Calculated properties

PET-OMat-S (machine-learned potential) run on Bi3SbSe2Te4, 2D sheet, under an in-plane biaxial strain of +1.5% finished: E_strained − E_unstrained = 2.905 meV/atom, mean in-plane 2D stress (positive = tensile) = 0.926 N/m
AM05 run on ZnCd2S3 (space group I-4m2), -1.5% isotropic strain within the (001) plane finished: E_strained − E_unstrained = 2.111 meV/atom, average in-plane normal stress (+ tensile, − compressive) = -0.959 GPa
PET-OMat-S (machine-learned potential) run on PtHfSi2 (space group Pmc21), -2.4% isotropic strain within the (010) plane finished: E_strained − E_unstrained = 11.03 meV/atom, average in-plane normal stress (+ tensile, − compressive) = -4.619 GPa
DFT-PBE run on Zn3CdO4 (space group Pm), +1.5% isotropic strain within the (001) plane finished: E_strained − E_unstrained = 2.743 meV/atom, average in-plane normal stress (+ tensile, − compressive) = 2.292 GPa
PET-OMat-S (machine-learned potential) run on Cu3Ba2LuO6 (space group P4/mmm), +2.4% uniaxial deformation along [001] finished: E_strained − E_unstrained = 2.498 meV/atom, uniaxial stress σ (positive in tension) = 2.178 GPa
DFT (LDA) run on Li2ClI (space group R-3m), -3.6% isotropic strain within the (10-10) plane finished: E_strained − E_unstrained = 11.35 meV/atom, average in-plane normal stress (+ tensile, − compressive) = -2.566 GPa
DFT-PBE run on AlGaIn2P2As2 (space group Pm), +1.2% isotropic strain within the (010) plane finished: E_strained − E_unstrained = 2.792 meV/atom, average in-plane normal stress (+ tensile, − compressive) = 1.519 GPa
AM05 run on Al4GaP5 (space group I-4m2), +1% biaxial strain parallel to (001), zero out-of-plane strain finished: E_strained − E_unstrained = 2.397 meV/atom, average in-plane normal stress (+ tensile, − compressive) = 1.813 GPa
PET-OMAD-S (machine-learned potential) run on Nb2BiK3O9 (space group P4mm), +2.4% isotropic strain within the (001) plane finished: E_strained − E_unstrained = 16.44 meV/atom, average in-plane normal stress (+ tensile, − compressive) = 7.759 GPa
MACE-MPA-0 (machine-learned potential) run on fcc erbium, -1.6% uniaxial deformation along [001] finished: E_strained − E_unstrained = 1.113 meV/atom, uniaxial stress σ (positive in tension) = -0.727 GPa
MACE-MPA-0 (machine-learned potential) run on Li4PCl (space group R-3m), +2% isotropic strain within the (0001) plane finished: E_strained − E_unstrained = 4.097 meV/atom, average in-plane normal stress (+ tensile, − compressive) = 1.640 GPa
PBE+U+D3(BJ) run on Cu2CdSnO4 (space group C2/m), -1.5% biaxial strain in the (001) plane finished: E_strained − E_unstrained = 3.898 meV/atom, average in-plane normal stress (+ tensile, − compressive) = -2.857 GPa
PET-OMAD-S (machine-learned potential) run on CdTe (cadmium telluride), uniaxial strain ∥ [111]: +2.4%, transverse dimensions constant finished: E_strained − E_unstrained = 4.036 meV/atom, uniaxial stress σ (positive in tension) = 1.554 GPa
PET-OMat-S (machine-learned potential) run on Cr2MoSi6 (space group C222), +0.5% isotropic strain within the (001) plane finished: E_strained − E_unstrained = 0.713 meV/atom, average in-plane normal stress (+ tensile, − compressive) = 1.798 GPa
optB88-vdW run on B2AsSb (space group R3m), +1% uniaxial deformation along [0001] finished: E_strained − E_unstrained = 1.274 meV/atom, uniaxial stress σ (positive in tension) = 2.530 GPa
PET-OMAD-S (machine-learned potential) run on AuTe2I (space group Pmma), +3% shear strain between [010] and [100] finished: E_strained − E_unstrained = 0.766 meV/atom, shear stress τ = 0.242 GPa
SevenNet-0 (machine-learned potential) run on NiFe2NO (space group I4mm), -0.8% isotropic strain within the (100) plane finished: E_strained − E_unstrained = 2.462 meV/atom, average in-plane normal stress (+ tensile, − compressive) = -5.107 GPa
DFT-PBE run on galena (lead sulfide) (space group Fm-3m), +3.6% uniaxial deformation along [111] finished: E_strained − E_unstrained = 5.891 meV/atom, uniaxial stress σ (positive in tension) = 2.024 GPa
PET-OMAD-S (machine-learned potential) run on CsCl-type cesium auride, -2% uniaxial deformation along [110] finished: E_strained − E_unstrained = 1.034 meV/atom, uniaxial stress σ (positive in tension) = -0.453 GPa
MACE-MPA-0 (machine-learned potential) run on GaIn2P3 (space group Imm2), +6.75% shear, axes [010] and [001] finished: E_strained − E_unstrained = 15.45 meV/atom, shear stress τ = 2.965 GPa
DFT-PBEsol run on ZnHg7Se3Te5 (space group R3m), +2.25% isotropic strain within the (0001) plane finished: E_strained − E_unstrained = 7.534 meV/atom, average in-plane normal stress (+ tensile, − compressive) = 1.677 GPa
PET-MAD-S 1.6 (machine-learned potential) run on AlBN2 (space group P3m1), +1.5% isotropic strain within the (0001) plane finished: E_strained − E_unstrained = 6.745 meV/atom, average in-plane normal stress (+ tensile, − compressive) = 8.315 GPa
DFT-PBEsol run on GaInPAs (space group Pm), -1.5% isotropic strain within the (100) plane finished: E_strained − E_unstrained = 5.262 meV/atom, average in-plane normal stress (+ tensile, − compressive) = -2.318 GPa
DFT-PBEsol run on Pb2GeSiO8 (space group Cmm2), +0.5% biaxial strain in the (010) plane finished: E_strained − E_unstrained = 0.865 meV/atom, average in-plane normal stress (+ tensile, − compressive) = 2.387 GPa
DFT-PBE run on Sc3AlN4 (space group Cmmm), +2% uniaxial strain along [001], other dimensions held finished: E_strained − E_unstrained = 5.667 meV/atom, uniaxial stress σ (positive in tension) = 8.123 GPa
DFT-PBE run on Cu6SnGe (space group Pmm2), +3% uniaxial strain along [001], other dimensions held (remark: doubtful) finished: E_strained − E_unstrained = 4.986 meV/atom
PET-OMAD-S (machine-learned potential) run on high quartz (silica), +1.5% uniaxial deformation along [1-100] finished: E_strained − E_unstrained = 1.194 meV/atom, uniaxial stress σ (positive in tension) = 1.845 GPa
SevenNet-l3i5 (machine-learned potential) run on YNbO4 (yttrium niobate) (space group P2/c), +2% isotropic strain within the (010) plane finished: E_strained − E_unstrained = 8.649 meV/atom, average in-plane normal stress (+ tensile, − compressive) = 5.276 GPa
PBE+D3(BJ) run on In4Se3S (space group P3m1), +1% isotropic strain within the (0001) plane finished: E_strained − E_unstrained = 1.329 meV/atom, average in-plane normal stress (+ tensile, − compressive) = 0.741 GPa
DFT-PBEsol run on PbZrO3 (lead zirconate) (space group Amm2), -3% isotropic strain within the (100) plane finished: E_strained − E_unstrained = 23.93 meV/atom, average in-plane normal stress (+ tensile, − compressive) = -9.538 GPa
SevenNet-0 (machine-learned potential) run on Zr10SiAsSb6 (space group P-31m), uniaxial strain ∥ [0001]: +2%, transverse dimensions constant finished: E_strained − E_unstrained = 3.002 meV/atom, uniaxial stress σ (positive in tension) = 2.176 GPa
SevenNet-l3i5 (machine-learned potential) run on Co8Nb3Ta (space group R3m), uniaxial strain ∥ [0001]: +1.6%, transverse dimensions constant finished: E_strained − E_unstrained = 3.201 meV/atom, uniaxial stress σ (positive in tension) = 4.962 GPa